Computed values

MS2 gives the (111) surface plane of tellurium in Pm-3m, #221 (9.1 Å film) (remark: doubtful: it includes the strain energy of another functional's geometry) a surface energy of 0.40 J/m2.
rev-vdW-DF2 gives the (001) surface plane of Sc<sub>5</sub>CN<sub>4</sub> in I4/m, #87 (4.5 Å film) (remark: doubtful: it includes the strain energy of another functional's geometry) a surface energy of 1.51 J/m2.
HSE06 gives the (110) surface plane of orthorhombic dimolybdenum carbide (7.4 Å film) a calculated E<sub>gap</sub> of 0.00 eV. Measurements on bulk Mo2C (alpha-Mo2C, orthorhombic, Pbcn) find a band gap of 0 eV (a metal, no gap).
HSE06 gives the (110) surface plane of SrCa<sub>5</sub>Zn<sub>4</sub> in P4/mmm, #123 (10.4 Å film) an E<sub>vac</sub> − E<sub>F</sub> of 2.96 eV.
MACE-MPA-0 (machine-learned potential) gives the (10-10) surface plane of UPtAl in P-62m, #189 (17.8 Å film) a surface energy of 1.56 J/m2.
mBEEF gives Hf<sub>4</sub>FeSi in P4/mcc, #124 a density of electronic states g(E) within roughly 0.4 eV on either side of the Fermi level of 0.966 states/eV per atom.
optB86b-vdW gives Sb incorporated on the Sn sublattice (SbSn) in magnesium hexafluorostannate in R-3, #148 (1 in 4) a net spin magnetisation per cell of 1 μB.
optB86b-vdW predicts that a neutral Si-on-Ge antisite (site 1 of 2) in Ge3SiO8 in C2 (24-atom cell, from the pure elements) (remark: doubtful: it includes the strain energy of another functional's geometry) has a formation enthalpy of -3.44 eV.
r2SCAN predicts that Ga substituting for Ge (next to 2 Ge and 2 Si) in GeSi2 in Fmmm (1 in 12) has an energy of substitution of 0.34 eV.
SOGGA predicts that CsNaZnS<sub>2</sub> in C2/c, #15 has an enthalpy of formation of -1.00 eV atom⁻¹.
PBEsol+DMFT predicts that VF3 in Pnma has a highest long-lived on-site d-electron moment in the paramagnetic (PM) phase of 1.964 μB and a largest instantaneous d-electron local moment of 2.080 μB.
LDA predicts that the neutral S vacancy (VS) in CuIn<sub>2</sub>S<sub>2</sub>Se<sub>2</sub> in C2, #5 (35-atom cell, from the pure elements) (remark: doubtful: it includes the strain energy of another functional's geometry) has a formation enthalpy of 1.27 eV.